When aqueous-phase scission of the silicon–germanium bond in Si(GeH3)(OH)2-GeH3 (a molecular model for SiGe) by the HF2⁻ ion (3 further explicit waters, etchant at 1 mol/L, associative path) is calculated with DLPNO-CCSD(T)/CBS//B3LYP-D4 plus ωB97M-V/SMD solvation (remark: this method missed its lab check), the Gibbs free energy of the product complex relative to the separated reactants at 25 °C is -87.9 kJ mol⁻¹. We ran r²SCAN-D4/SMD//B3LYP-D4 on Si-O bond cleavage in Si(OH)3-OH by HF2⁻ in aqueous solution (3 further explicit waters, etchant at 1 mol/L, associative path) (remark: this method missed its lab check) and found that its Gibbs free energy of the product complex relative to the separated reactants at 25 °C is -11.9 kJ mol⁻¹. We ran PBE0-D3(BJ)/SMD//B3LYP-D4 on the cleavage of the Si-N bond in Si(NH2)2F-NHSiH3 (Si3N4 cluster model) by aqueous F⁻ in the presence of NH4⁺ (3 further explicit waters, etchant at 1 mol/L, its parts already together, associative path) (remark: this method missed its lab check) and found that its Gibbs free energy of the product complex relative to the separated reactants at 25 °C is -58.1 kJ mol⁻¹. When Si–N bond cleavage by HF2⁻ at SiF2-NH in the SiF2NH(SiH2NH)2 ring (silicon nitride cluster model) in aqueous solution (3 further explicit waters, etchant at 1 mol/L, associative path) is calculated with PBE0-D3(BJ)/SMD//B3LYP-D4 (remark: this method missed its lab check), the Gibbs free energy of the product complex relative to the separated reactants at 25 °C is -57.3 kJ mol⁻¹. We ran DLPNO-CCSD(T)/CBS//B3LYP-D4 plus ωB97M-V/SMD solvation on germanium–hydrogen bond scission in Ge(OH)3-H on reaction with OH⁻ under aqueous conditions (3 further explicit waters, etchant at 1 mol/L, associative path) (remark: this method missed its lab check) and found that its Gibbs free energy of the product complex relative to the separated reactants at 25 °C is -17.7 kJ mol⁻¹. When the aqueous cleavage of the Si-O bond of Si(OH)3-OSi(OH)3 (a cluster model of SiO2) by HF2⁻ (3 further explicit waters, etchant at 1 mol/L, associative path) is calculated with r²SCAN-D4/SMD//B3LYP-D4 (remark: this method missed its lab check), the Gibbs free energy of the product complex relative to the separated reactants at 25 °C is -18.3 kJ mol⁻¹. When aqueous-phase scission of the silicon–tin bond in Si(OH)3-SnH3 (a molecular model for SiGeSn) by the OH⁻ ion (3 further explicit waters, etchant at 1 mol/L, associative path) is calculated with LC-ωPBE-D3(BJ)/SMD//B3LYP-D4 (remark: this method missed its lab check), the Gibbs free energy of the product complex relative to the separated reactants at 25 °C is -95.0 kJ mol⁻¹. When SiF3-OSi(OH)3 + NH2OH(aq) (Si–O cleavage, attack via the etchant's O, SiO2 cluster model) (3 further explicit waters, etchant at 1 mol/L, associative path) is calculated with LC-ωPBE-D3(BJ)/SMD//B3LYP-D4 (remark: this method missed its lab check), the Gibbs free energy of the product complex relative to the separated reactants at 25 °C is -14.3 kJ mol⁻¹. We ran PBE0-D3(BJ)/SMD//B3LYP-D4 on the aqueous cleavage of the Si-N bond of Si(OSiH3)2(NH2)-NHSiH3 (a cluster model of silicon oxynitride) by H3PO4 (3 further explicit waters, etchant at 1 mol/L, associative path) (remark: this method missed its lab check) and found that its Gibbs free energy of the product complex relative to the separated reactants at 25 °C is -35.8 kJ mol⁻¹. We ran ωB97M-V/C-PCM//B3LYP-D4 on the aqueous cleavage of the Si-O bond of SiF3-OPO(OH)2 (a cluster model of phosphosilicate glass) by HF with H3O⁺ (3 further explicit waters, etchant at 1 mol/L, its parts already together, associative path) (remark: this method missed its lab check) and found that its Gibbs free energy of the product complex relative to the separated reactants at 25 °C is 2.3 kJ mol⁻¹. We ran PBE0-D3(BJ)/SMD//B3LYP-D4 on Y–O bond cleavage by HF in the yttrium silicate cluster model Y(OH)2(H2O)-OSi(OH)3 in aqueous solution (3 further explicit waters, etchant at 1 mol/L, a path on which the metal first binds the new group) (remark: this method missed its lab check; includes the metal's uptake of water; the metal may hold too few waters; forms with a further bridge, which can be much lower, were left out) and found that its Gibbs free energy of the product complex relative to the separated reactants at 25 °C is -74.9 kJ mol⁻¹. When silicon–hydrogen bond scission in SiH3-H on reaction with OH⁻ under aqueous conditions (3 further explicit waters, etchant at 1 mol/L, associative path) is calculated with PBE0-D3(BJ)/SMD//B3LYP-D4 (remark: this method missed its lab check), the Gibbs free energy of the product complex relative to the separated reactants at 25 °C is -60.5 kJ mol⁻¹. We ran ωB97M-V/SMD//B3LYP-D4 on aqueous-phase scission of the silicon–germanium bond in SiH(OH)2-GeH3 (a molecular model for SiGe) by the HF2⁻ ion (3 further explicit waters, etchant at 1 mol/L, associative path) (remark: this method missed its lab check) and found that its Gibbs free energy of the product complex relative to the separated reactants at 25 °C is -95.9 kJ mol⁻¹. We ran LC-ωPBE-D3(BJ)/SMD//B3LYP-D4 on Si-Si bond cleavage in SiH2(OH)-SiH3 (a cluster model of silicon) by HF2⁻ in aqueous solution (3 further explicit waters, etchant at 1 mol/L, associative path) (remark: this method missed its lab check) and found that its Gibbs free energy of the product complex relative to the separated reactants at 25 °C is -91.9 kJ mol⁻¹. We ran r²SCAN-D4/SMD//B3LYP-D4 on the breaking of the silicon-silicon bond in SiH2(OH)-SiH(SiH3)2 (a molecular model of silicon) by HF under aqueous conditions (3 further explicit waters, etchant at 1 mol/L, associative path) (remark: this method missed its lab check) and found that its Gibbs free energy of the product complex relative to the separated reactants at 25 °C is -79.8 kJ mol⁻¹. When the aqueous cleavage of the Si-Si bond of Si(SiH3)2(OH)-SiH3 (a cluster model of silicon) by HO2⁻ (keeping its O-O bond) (3 further explicit waters, etchant at 1 mol/L, associative path) is calculated with ωB97M-V/C-PCM//B3LYP-D4 (remark: this method missed its lab check), the Gibbs free energy of the product complex relative to the separated reactants at 25 °C is -91.2 kJ mol⁻¹. We ran ωB97M-V/SMD//B3LYP-D4 on the acidic hydrolysis of SiF3-OH at the Si-O bond by H3O⁺ in aqueous solution (3 further explicit waters, etchant at 1 mol/L, associative path) (remark: this method missed its lab check; probably too high, as the hydronium must stay beside the bond) and found that its Gibbs free energy of the product complex relative to the separated reactants at 25 °C is 32.2 kJ mol⁻¹. We ran ωB97M-V/C-PCM//B3LYP-D4 on aqueous-phase scission of the silicon–germanium bond in SiH2(OH)-GeH3 (a molecular model for SiGe) by the HF2⁻ ion (3 further explicit waters, etchant at 1 mol/L, associative path) (remark: this method missed its lab check) and found that its Gibbs free energy of the product complex relative to the separated reactants at 25 °C is -94.7 kJ mol⁻¹. When the aqueous cleavage of the Si-O bond of Si(OH)-O at a bridgehead of the cage Si(OSiH2O)3SiH (a cluster model of SiO2) by acid hydrolysis with H3O⁺ (3 further explicit waters, etchant at 1 mol/L, associative path) is calculated with LC-ωPBE-D3(BJ)/SMD//B3LYP-D4 (remark: this method missed its lab check; probably too high, as the hydronium must stay beside the bond), the Gibbs free energy of the product complex relative to the separated reactants at 25 °C is 48.0 kJ mol⁻¹. We ran ωB97M-V/SMD//B3LYP-D4 on the HF-promoted aqueous hydrolysis of SiCl2(OH)-Cl at the Si-Cl bond (3 further explicit waters, etchant at 1 mol/L, associative path) (remark: this method missed its lab check) and found that its Gibbs free energy of the product complex relative to the separated reactants at 25 °C is -15.0 kJ mol⁻¹. We ran LC-ωPBE-D3(BJ)/SMD//B3LYP-D4 on the bond-cleaving attack of HF, accompanied by AcOH, on the Si–N bond of the Si3N4 cluster model Si(OH)3-N(SiH3)2 in water (3 further explicit waters, etchant at 1 mol/L, its parts already together, associative path) (remark: this method missed its lab check) and found that its Gibbs free energy of the product complex relative to the separated reactants at 25 °C is -20.7 kJ mol⁻¹. When aqueous-phase B–O bond scission by H2O in the B(OH)F–OSi(OH)3 cluster model of borosilicate glass (3 further explicit waters, in pure water, associative path) is calculated with r²SCAN-D4/SMD//B3LYP-D4 (remark: this method missed its lab check), the Gibbs free energy of the product complex relative to the separated reactants at 25 °C is 1.9 kJ mol⁻¹. We ran LC-ωPBE-D3(BJ)/SMD//B3LYP-D4 on Si-Si bond cleavage in Si(SiH3)F2-SiH3 (a cluster model of silicon) by HF2⁻ in aqueous solution (3 further explicit waters, etchant at 1 mol/L, associative path) (remark: this method missed its lab check) and found that its Gibbs free energy of the product complex relative to the separated reactants at 25 °C is -123.8 kJ mol⁻¹. We ran ωB97M-V/SMD//B3LYP-D4 on the aqueous cleavage of the Si-O bond of SiF3-OSiH3 (a cluster model of SiO2) by HF with HCl (3 further explicit waters, etchant at 1 mol/L, its parts already together, associative path) (remark: this method missed its lab check) and found that its Gibbs free energy of the product complex relative to the separated reactants at 25 °C is 23.0 kJ mol⁻¹.